amorphous InGaZnO4 cooled from the melt at 3 K/ps, Ga atom (with a share of the trapped electrons; neighbours O at 1.86, 1.89 and 1.92 Å; nearest metal Zn at 2.69 Å; 1.62 Å from the defect) at an O vacancy (charge 0; the missing O was bonded to 1 Ga and 3 Zn; nearest metals Ga at 1.6 Å, Zn at 1.8 Å, Zn at 1.8 Å, Zn at 3.1 Å and Ga at 3.4 Å) by HSE06 ΔSCF on r²SCAN geometries (remark: not checked against measurements; a learned potential made the glass) → Ga 2p chemical shift in binding energy, referenced to the average of all Ga sites in the defect-free film -0.52 eV